First-principles data

According to r2SCAN+U, cubic CsMnF3 (space group Pm-3m) has an average QTAIM atomic volume of Cs of 29.1 Å³, an average QTAIM atomic volume of Mn of 10.2 Å³ and an average QTAIM atomic volume of F of 14.0 Å³.
According to r2SCAN+rVV10, La4 P1 S2 Si1 (space group P2/m) has an average QTAIM atomic volume of La of 22.9 Å³, an average QTAIM atomic volume of Si of 34.4 Å³, an average QTAIM atomic volume of P of 32.3 Å³ and an average QTAIM atomic volume of S of 30.0 Å³.
At the r²SCAN level, P3 Y1 Zr2 (space group Immm) shows an average QTAIM atomic volume of Y of 14.1 Å³, an average QTAIM atomic volume of Zr of 14.0 Å³ and an average QTAIM atomic volume of P of 25.5 Å³.
At the r²SCAN level, Ag1 Pd2 Sn1 (space group Fm3̄m) shows an average QTAIM atomic volume of Pd of 17.1 Å³, an average QTAIM atomic volume of Ag of 15.7 Å³ and an average QTAIM atomic volume of Sn of 16.9 Å³.
At the r²SCAN level, LiNbO₃ (lithium niobate) (space group P4mm) shows an average QTAIM atomic volume of Li of 3.7 Å³, an average QTAIM atomic volume of Nb of 9.3 Å³ and an average QTAIM atomic volume of O of 16.3 Å³.
At the r²SCAN level, Sc2Ni2Ge (space group Immm) shows an average QTAIM atomic volume of Sc of 11.3 Å³, an average QTAIM atomic volume of Ni of 17.3 Å³ and an average QTAIM atomic volume of Ge of 21.0 Å³.
At the r²SCAN level, NaGaH₄ (sodium gallium hydride) (space group Cmcm) shows an average QTAIM atomic volume of Na of 10.0 Å³, an average QTAIM atomic volume of Ga of 16.4 Å³ and an average QTAIM atomic volume of H of 12.9 Å³.
According to r2SCAN+rVV10, Cl1 I2 La1 (space group Cmcm) has an average QTAIM atomic volume of La of 21.8 Å³, an average QTAIM atomic volume of I of 45.2 Å³ and an average QTAIM atomic volume of Cl of 32.8 Å³.
At the r²SCAN level, Rh1 Si1 Y1 (space group Pnma) shows an average QTAIM atomic volume of Y of 14.6 Å³, an average QTAIM atomic volume of Rh of 21.6 Å³ and an average QTAIM atomic volume of Si of 17.7 Å³.
According to r²SCAN, Al3 Co1 (space group P4₂/mnm) has an average QTAIM atomic volume of Co of 31.9 Å³ and an average QTAIM atomic volume of Al of 9.3 Å³.
At the r²SCAN level, Ca3 Ni6 Sb5 (space group Pmmn) shows an average QTAIM atomic volume of Ca of 13.6 Å³, an average QTAIM atomic volume of Ni of 15.7 Å³ and an average QTAIM atomic volume of Sb of 26.8 Å³.
At the r2SCAN+rVV10 level, Ir1 Sr3 (space group Cmcm) shows an average QTAIM atomic volume of Sr of 30.4 Å³ and an average QTAIM atomic volume of Ir of 51.8 Å³.
At the r²SCAN level, As2 Ba1 Bi1 Pd4 (space group P4/mmm) shows an average QTAIM atomic volume of Ba of 27.2 Å³, an average QTAIM atomic volume of Pd of 20.4 Å³, an average QTAIM atomic volume of Bi of 22.9 Å³ and an average QTAIM atomic volume of As of 23.5 Å³.
According to r2SCAN+rVV10, P1 Sr1 Te3 (space group P2₁/c) has an average QTAIM atomic volume of Sr of 20.9 Å³, an average QTAIM atomic volume of P of 18.9 Å³ and an average QTAIM atomic volume of Te of 41.4 Å³.
According to r²SCAN, C2 Cr1 Sc2 (space group C2/m) has an average QTAIM atomic volume of Sc of 10.6 Å³, an average QTAIM atomic volume of Cr of 15.7 Å³ and an average QTAIM atomic volume of C of 15.4 Å³.
At the r2SCAN+U level, Mn2 Nb3 O12 V1 (space group Pc) shows an average QTAIM atomic volume of Mn of 9.6 Å³, an average QTAIM atomic volume of Nb of 9.3 Å³, an average QTAIM atomic volume of V of 6.5 Å³ and an average QTAIM atomic volume of O of 12.6 Å³.
At the r²SCAN level, Sc10Sn3Te3 (space group P-62m) shows an average QTAIM atomic volume of Sc of 14.5 Å³, an average QTAIM atomic volume of Sn of 38.3 Å³ and an average QTAIM atomic volume of Te of 36.3 Å³.
At the r²SCAN level, Co2 Ir1 (space group P6/mmm) shows an average QTAIM atomic volume of Co of 10.0 Å³ and an average QTAIM atomic volume of Ir of 16.7 Å³.
According to r²SCAN, La2YRh4Sn3 (space group P-4m2) has an average QTAIM atomic volume of La of 23.2 Å³, an average QTAIM atomic volume of Y of 15.7 Å³, an average QTAIM atomic volume of Rh of 23.8 Å³ and an average QTAIM atomic volume of Sn of 22.4 Å³.
According to r2SCAN+rVV10, C26H38N4NiO4 (space group P-1) has an average QTAIM atomic volume of N of 10.2 Å³, an average QTAIM atomic volume of H of 6.6 Å³, an average QTAIM atomic volume of Ni of 9.3 Å³, an average QTAIM atomic volume of C of 9.0 Å³ and an average QTAIM atomic volume of O of 13.9 Å³.
At the r²SCAN level, Ag1 Bi1 O7 P2 (space group P2₁/c) shows an average QTAIM atomic volume of Ag of 18.5 Å³, an average QTAIM atomic volume of Bi of 17.8 Å³, an average QTAIM atomic volume of P of 2.8 Å³ and an average QTAIM atomic volume of O of 15.0 Å³.
According to r²SCAN, Co1 Sc4 Se1 (space group Pnma) has an average QTAIM atomic volume of Sc of 13.9 Å³, an average QTAIM atomic volume of Co of 30.9 Å³ and an average QTAIM atomic volume of Se of 29.8 Å³.
According to r2SCAN+rVV10, MgGa2H2F6 (space group P-3m1) has an average QTAIM atomic volume of Mg of 4.4 Å³, an average QTAIM atomic volume of Ga of 11.4 Å³, an average QTAIM atomic volume of H of 11.3 Å³ and an average QTAIM atomic volume of F of 16.9 Å³.
According to r²SCAN, As1 H1 Mg1 Sr1 (space group P4/nmm) has an average QTAIM atomic volume of Sr of 19.8 Å³, an average QTAIM atomic volume of Mg of 6.5 Å³, an average QTAIM atomic volume of As of 43.4 Å³ and an average QTAIM atomic volume of H of 12.8 Å³.